[r2SCAN meta-GGA] Zr4Cu2O (space group Fd-3m): electrons per atom (filled shells, Zr 4d) = 3.1, band centre from the Fermi level (filled shells, Zr 4d) = -1.83 eV, electrons per atom (filled shells, Cu 3d) = 9.6, band centre from the Fermi level (filled shells, Cu 3d) = -3.37 eV, electrons per atom (filled shells, O 2p) = 4.8, band centre from the Fermi level (filled shells, O 2p) = -7.13 eV